Simulation summary

Q: What does scalar-relativistic r2SCAN give for the N + Ru system (two neutral atoms in free space) (lowest electronic state found)?
A: The ε_HOMO(R = 1 Å) is -3.75 eV, the ε_HOMO(R = 1.1 Å) is -4.01 eV, the ε_HOMO(R = 1.2 Å) is -4.28 eV, the ε_HOMO(R = 1.3 Å) is -4.52 eV and the ε_HOMO(R = 1.4 Å) is -4.72 eV.

Q: What does HSE give for Bi-substitutional O in freestanding ML BiOCl (remark: such values missed their lab check)?
A: The charge-state transition level (0/-1) referenced to the VBM is 0.80 eV, the charge-state transition level (0/-1) under the CBM is 2.97 eV, the defect level ε(0/-1) with respect to the vacuum level is -7.38 eV, the charge-state transition level (-1/-2) referenced to the VBM is 2.39 eV, the charge-state transition level (-1/-2) under the CBM is 1.38 eV and the defect level ε(-1/-2) with respect to the vacuum level is -5.79 eV.